Computed values

We ran PBEsol+DMFT on NiTiO3 in R-3 and found that its largest lasting moment of a d shell in the paramagnet is 1.853 μB and its largest instantaneous moment of a d shell is 1.896 μB.
We ran PBEsol+DMFT on trigonal VSi$_{7}$C$_{8}$ in P3m1 and found that its largest lasting moment of a d shell in the paramagnet is 0.262 μB, its largest instantaneous moment of a d shell is 1.692 μB and its mass enhancement of the quasiparticles is 1.209.
We ran PBEsol+DMFT on WTi2IrO8 in Cmm2 (at 10 GPa) and found that its largest lasting moment of a d shell in the paramagnet is 0.033 μB, its largest instantaneous moment of a d shell is 1.190 μB and its mass enhancement of the quasiparticles is 1.020.
We ran PBEsol+DMFT on NiPtCoSi3 in Pmm2, #25 (-3.6% uniaxial strain along [100], other dimensions held) and found that its largest lasting moment of a d shell in the paramagnet is 0.086 μB, its largest instantaneous moment of a d shell is 1.302 μB and its mass enhancement of the quasiparticles is 1.120.
When rhombohedral MoCu$_{2}$Br$_{6}$ in R$\bar{3}$ is calculated with PBEsol+DMFT, the largest lasting moment of a d shell in the paramagnet is 2.125 μB and the largest instantaneous moment of a d shell is 2.602 μB.
We ran PBEsol+DMFT on orthorhombic TiMnAgS$_{4}$ in Imma (+3% biaxial strain in the (001) plane) and found that its largest lasting moment of a d shell in the paramagnet is 3.786 μB and its largest instantaneous moment of a d shell is 3.932 μB.
We ran PBEsol+DMFT on Fe2Mn in P-3m1 and found that its largest lasting moment of a d shell in the paramagnet is 1.522 μB and its largest instantaneous moment of a d shell is 2.466 μB.
When Ti4WC2N3 in R3m is calculated with PBEsol+DMFT, the largest lasting moment of a d shell in the paramagnet is 0.093 μB, the largest instantaneous moment of a d shell is 1.483 μB and the mass enhancement of the quasiparticles is 1.095.
We ran PBEsol+DMFT on VPSe in Immm and found that its largest lasting moment of a d shell in the paramagnet is 0.333 μB, its largest instantaneous moment of a d shell is 1.835 μB and its mass enhancement of the quasiparticles is 1.296.
We ran PBEsol+DMFT on Z phase (CrNbN) (+0.5% uniaxial strain along [110]) and found that its largest lasting moment of a d shell in the paramagnet is 0.113 μB, its largest instantaneous moment of a d shell is 1.914 μB and its mass enhancement of the quasiparticles is 1.222.
We ran PBEsol+DMFT on tetragonal MnPbBaO$_{4}$ in I4mm and found that its largest lasting moment of a d shell in the paramagnet is 2.913 μB and its largest instantaneous moment of a d shell is 3.115 μB.
We ran PBEsol+DMFT on B20 CoSi in P213 and found that its largest lasting moment of a d shell in the paramagnet is 0.080 μB, its largest instantaneous moment of a d shell is 1.314 μB and its mass enhancement of the quasiparticles is 1.283.
When tetragonal Co$_{6}$IrTa in P4/mmm is calculated with PBEsol+DMFT, the largest lasting moment of a d shell in the paramagnet is 0.426 μB, the largest instantaneous moment of a d shell is 1.527 μB and the mass enhancement of the quasiparticles is 1.576.
When orthorhombic Cu$_{2}$CdO$_{3}$ in Pmmn (on the lattice of SrCu2O3) is calculated with PBEsol+DMFT, the largest lasting moment of a d shell in the paramagnet is 0.839 μB and the largest instantaneous moment of a d shell is 0.939 μB.
We ran PBEsol+DMFT on orthorhombic MnIr$_{5}$V$_{2}$ in Amm2 (on the lattice of Ta2Ir5Mn) and found that its largest lasting moment of a d shell in the paramagnet is 2.931 μB and its largest instantaneous moment of a d shell is 3.296 μB.
When trigonal Sn$_{4}$CuCo$_{3}$ in P3m1 is calculated with PBEsol+DMFT, the largest lasting moment of a d shell in the paramagnet is 1.311 μB, the largest instantaneous moment of a d shell is 1.740 μB and the mass enhancement of the quasiparticles is 3.372.